DFT results

At the MACE-MPA-0 (machine-learned potential) level, PbSn4S5 (space group I4/mmm) (+1% uniaxial strain along [110]) shows a strain energy per atom of 0.831 meV atom⁻¹ and a uniaxial stress (+ tensile, − compressive) of 1.032 GPa.
According to GFN1-xTB (tight binding), β-Si3N4 (space group P6_3/m) (biaxially strained by -1.6% in the (0001) plane) has a strain energy per atom of 7.526 meV atom⁻¹ and an average in-plane stress (σxx + σyy)/2 (tensile > 0) of -6.734 GPa.